| compound | system | method | remark | result |
|---|---|---|---|---|
| a-SiO₂ terminated by OH at an areal density of 4.1 nm⁻² | band of the C-H stretch of CH2 bonded to C and N (the lower in wavenumber of 2 such; one mode per cell) at the reacting site before the step O-H* + O-Hf(NEtMe)3* → (O)2Hf(NEtMe)2* + HNEtMe (earlier: Hf(NEtMe)4 binds at O-H and loses NEtMe as HNEtMe), 1.5 nm² cell | r2SCAN+rVV10 | not checked against measurements; one small patch, and a learned potential made the glass | IR intensity per cell from the dynamic dipole normal to the surface 3.1 km/mol |
| otherwise H-covered Si(110) | band of the Ge-Si stretch of SiH3 bonded to Ge (mixed with the motion of the slab's own bonds; one mode per cell) at the reacting site after the step SiH4(g) → SiH3* + H* (at two bonded surface atoms (bare Ge and bare Ge)), 1.3 nm² cell | DFT (PBEsol) | not checked against measurements; the product may have lower forms; rough, from few k-points | total in-plane IR intensity per cell (both components added) 0.3 km/mol |